{"compound": "NbVC", "space_group": "P21/m", "system": "(010)-oriented surface, 6.0 Å film", "method": "optB88-vdW", "remark": "doubtful: it includes the strain energy of another functional's geometry", "surface energy [J/m²]": 3.24}
{"compound": "CSi7", "space_group": "P3m1", "system": "(11-20)-oriented surface, 5.4 Å film", "method": "PBEsol", "surface energy [J/m²]": 0.95}